Within r²SCAN+rVV10, AuSnSbTe3 (space group P21/m) is found to have a band center ε_5s − E_VBM of occupied Sb states of -8.96 eV, a 5p orbital population per Sb atom (occupied states) of 2.7, a 5s orbital population per Te atom (occupied states) of 1.9, a band center ε_5s − E_VBM of occupied Te states of -11.31 eV, a 5p orbital population per Te atom (occupied states) of 4.3 and a band center ε_5p − E_VBM of occupied Te states of -2.82 eV.

Within r²SCAN+U, the cesium lithium uranium chloride CsLiUCl5 (space group #15) is found to have a band center ε_3p − E_VBM of occupied Cl states of -3.99 eV.

Within r²SCAN+rVV10, Y2GeI2 (space group #166) is found to have a band center ε_5p − E_VBM of occupied I states of -3.50 eV.

the cesium yttrium zinc chloride CsYZnCl6 (space group #149) was studied in r²SCAN+rVV10, where its band center ε_3p − E_VBM of occupied Cl states equals -1.10 eV.

Within r²SCAN+rVV10, the rubidium lithium lead iodide Rb2LiPbI5 (space group #36) is found to have a band center ε_5p − E_VBM of occupied I states of -1.10 eV.

Within r²SCAN+rVV10, the cesium thallium tin bromide Cs2Tl2SnBr6 (space group #12) is found to have a band center ε_5s − E_VBM of occupied Sn states of -4.89 eV, a 5p orbital population per Sn atom (occupied states) of 1.4, a 4p orbital population per Br atom (occupied states) of 5.5 and a band center ε_4p − E_VBM of occupied Br states of -2.00 eV.

YSc2In3Se6 (space group C2/m) was studied in r²SCAN+rVV10, where its band center ε_4p − E_VBM of occupied Se states equals -3.62 eV.

NpCs2Br4Cl2 (space group #12) was studied in r²SCAN+U, where its band center ε_4p − E_VBM of occupied Br states equals -1.11 eV, its 3p orbital population per Cl atom (occupied states) equals 5.4 and its band center ε_3p − E_VBM of occupied Cl states equals -1.68 eV.